Computed values

Crystal; Space group; System; Method; V/N [Å³/atom]
YScSe2O6F2; Pm; -; DFT-r2SCAN; 15.5
GeSi13; Cm; at 1 GPa; DFT (LDA); 19.5
SbNiH6; R-3; at 3 GPa; DFT-r2SCAN; 8.8
Zr6NiIn2; P-62m; -; DFT-r2SCAN; 21.6